Computed values

Compound	Space group	Theory	Result
MgBe2TeO6	C2/c, #15	r²SCAN	Te 5s electron count per atom (filled states) 0.7; occupied Te 5s band center relative to the valence band maximum -9.59 eV; Te 5p electron count per atom (filled states) 1.3; occupied Te 5p band center relative to the valence band maximum -5.56 eV; O 2p electron count per atom (filled states) 5.1; occupied O 2p band center relative to the valence band maximum -2.75 eV
Ca3Pt2Ga3	Cmcm, #63	r²SCAN	Pt 5d electron count per atom (filled states) 9.1; occupied Pt 5d band centre relative to E_F -3.41 eV; Ga 4s electron count per atom (filled states) 1.5; occupied Ga 4s band centre relative to E_F -6.24 eV; Ga 4p electron count per atom (filled states) 2.6; occupied Ga 4p band centre relative to E_F -2.36 eV
Sr2Rh4InSb3	P-4m2, #115	r²SCAN	Rh 4d electron count per atom (filled states) 8.6; occupied Rh 4d band centre relative to E_F -2.44 eV; In 5s electron count per atom (filled states) 1.3; occupied In 5s band centre relative to E_F -5.96 eV; In 5p electron count per atom (filled states) 2.1; occupied In 5p band centre relative to E_F -3.10 eV
C18H20CuN6O8	P-1, #2	r²SCAN+rVV10	Cu 3d electron count per atom (filled states) 9.2; occupied Cu 3d band center relative to the valence band maximum -2.20 eV; C 2p electron count per atom (filled states) 2.6; occupied C 2p band center relative to the valence band maximum -5.52 eV; O 2p electron count per atom (filled states) 4.9; occupied O 2p band center relative to the valence band maximum -4.06 eV